Computed values

According to binary-encounter-Bethe (BEB) theory on G0W0 levels//ωB97X-D3(BJ), gaseous Si(tBu)Cl2 (name: (tert-butyl)dichlorosilicon) (remark: not checked against measurements) has a k_ion (Maxwellian electrons, k_BT = 2 eV) of 5e-16 m³/s, a k_ion (Maxwellian electrons, k_BT = 3 eV) of 4.2e-15 m³/s, a k_ion (Maxwellian electrons, k_BT = 5 eV) of 2.9e-14 m³/s and a k_ion (Maxwellian electrons, k_BT = 10 eV) of 1.5e-13 m³/s.
According to binary-encounter-Bethe (BEB) theory on G0W0 levels//ωB97X-D3(BJ), gaseous ZnCl(OSiH3) (name: chloro(siloxo)zinc) (remark: not checked against measurements) has a k_ion (Maxwellian electrons, k_BT = 2 eV) of 1.8e-16 m³/s, a k_ion (Maxwellian electrons, k_BT = 3 eV) of 1.8e-15 m³/s, a k_ion (Maxwellian electrons, k_BT = 5 eV) of 1.4e-14 m³/s and a k_ion (Maxwellian electrons, k_BT = 10 eV) of 7.5e-14 m³/s.
According to binary-encounter-Bethe (BEB) theory on G0W0 levels//ωB97X-D3(BJ), gaseous TiCpF (name: (cyclopentadienyl)fluorotitanium) (remark: not checked against measurements) has a k_ion (Maxwellian electrons, k_BT = 2 eV) of 8.6e-16 m³/s, a k_ion (Maxwellian electrons, k_BT = 3 eV) of 5e-15 m³/s, a k_ion (Maxwellian electrons, k_BT = 5 eV) of 2.6e-14 m³/s and a k_ion (Maxwellian electrons, k_BT = 10 eV) of 1.2e-13 m³/s.
At the binary-encounter-Bethe (BEB) theory on Hartree-Fock orbitals with an ωB97M-V threshold level, gaseous Cu(acac)(NMe3) (name: (acetylacetonato)(trimethylamine)copper) (remark: not checked against measurements; its ionization threshold is unsure) shows a k_ion (Maxwellian electrons, k_BT = 2 eV) of 8.3e-16 m³/s, a k_ion (Maxwellian electrons, k_BT = 3 eV) of 5.1e-15 m³/s, a k_ion (Maxwellian electrons, k_BT = 5 eV) of 3.1e-14 m³/s and a k_ion (Maxwellian electrons, k_BT = 10 eV) of 1.6e-13 m³/s.
At the binary-encounter-Bethe (BEB) theory on G0W0 levels//ωB97X-D3(BJ) level, gaseous GaMe2(CH2tBu) (name: dimethyl(neopentyl)gallium) (remark: not checked against measurements) shows a k_ion (Maxwellian electrons, k_BT = 2 eV) of 5.5e-16 m³/s, a k_ion (Maxwellian electrons, k_BT = 3 eV) of 4.7e-15 m³/s, a k_ion (Maxwellian electrons, k_BT = 5 eV) of 3.2e-14 m³/s and a k_ion (Maxwellian electrons, k_BT = 10 eV) of 1.7e-13 m³/s.
At the binary-encounter-Bethe (BEB) theory on G0W0 levels//ωB97X-D3(BJ) level, gaseous AlF2I (name: difluoroiodoaluminium) (remark: not checked against measurements) shows a k_ion (Maxwellian electrons, k_BT = 2 eV) of 2.2e-16 m³/s, a k_ion (Maxwellian electrons, k_BT = 3 eV) of 1.9e-15 m³/s, a k_ion (Maxwellian electrons, k_BT = 5 eV) of 1.3e-14 m³/s and a k_ion (Maxwellian electrons, k_BT = 10 eV) of 6.6e-14 m³/s.
According to binary-encounter-Bethe (BEB) theory on G0W0 levels//ωB97X-D3(BJ), gaseous AsH2I (name: iodoarsine) (remark: not checked against measurements) has a k_ion (Maxwellian electrons, k_BT = 2 eV) of 5.8e-16 m³/s, a k_ion (Maxwellian electrons, k_BT = 3 eV) of 4.1e-15 m³/s, a k_ion (Maxwellian electrons, k_BT = 5 eV) of 2.3e-14 m³/s and a k_ion (Maxwellian electrons, k_BT = 10 eV) of 9.8e-14 m³/s.
At the binary-encounter-Bethe (BEB) theory on Hartree-Fock orbitals with an ωB97M-V threshold level, gaseous Zr(NHMe)(NMe2)3 (name: tris(dimethylamido)(methylamido)zirconium) (remark: not checked against measurements) shows a k_ion (Maxwellian electrons, k_BT = 2 eV) of 1.2e-15 m³/s, a k_ion (Maxwellian electrons, k_BT = 3 eV) of 7.8e-15 m³/s, a k_ion (Maxwellian electrons, k_BT = 5 eV) of 4.5e-14 m³/s and a k_ion (Maxwellian electrons, k_BT = 10 eV) of 2.2e-13 m³/s.
At the binary-encounter-Bethe (BEB) theory on Hartree-Fock orbitals with an ωB97M-V threshold level, gaseous CoCp(CO)(NH3) (name: ammine(carbonyl)(cyclopentadienyl)cobalt) (remark: not checked against measurements; a ground state's spin is unsure) shows a k_ion (Maxwellian electrons, k_BT = 2 eV) of 1.6e-15 m³/s, a k_ion (Maxwellian electrons, k_BT = 3 eV) of 7.6e-15 m³/s and a k_ion (Maxwellian electrons, k_BT = 5 eV) of 3.4e-14 m³/s.
According to binary-encounter-Bethe (BEB) theory on Hartree-Fock orbitals with an ωB97M-V threshold, gaseous Ti(NMe2)(OH)2 (name: (dimethylamido)dihydroxotitanium) (remark: not checked against measurements) has a k_ion (Maxwellian electrons, k_BT = 2 eV) of 5.1e-16 m³/s and a k_ion (Maxwellian electrons, k_BT = 3 eV) of 3.2e-15 m³/s.
At the binary-encounter-Bethe (BEB) theory on G0W0 levels//ωB97X-D3(BJ) level, gaseous V(OH)3 (name: trihydroxovanadium) (remark: not checked against measurements) shows a k_ion (Maxwellian electrons, k_BT = 2 eV) of 2.3e-16 m³/s, a k_ion (Maxwellian electrons, k_BT = 3 eV) of 1.9e-15 m³/s, a k_ion (Maxwellian electrons, k_BT = 5 eV) of 1.2e-14 m³/s and a k_ion (Maxwellian electrons, k_BT = 10 eV) of 6.6e-14 m³/s.
At the binary-encounter-Bethe (BEB) theory on G0W0 levels//ωB97X-D3(BJ) level, gaseous GeMe2I2 (name: diiododimethylgermane) (remark: not checked against measurements) shows a k_ion (Maxwellian electrons, k_BT = 2 eV) of 1e-15 m³/s, a k_ion (Maxwellian electrons, k_BT = 3 eV) of 7.2e-15 m³/s, a k_ion (Maxwellian electrons, k_BT = 5 eV) of 4.1e-14 m³/s and a k_ion (Maxwellian electrons, k_BT = 10 eV) of 1.8e-13 m³/s.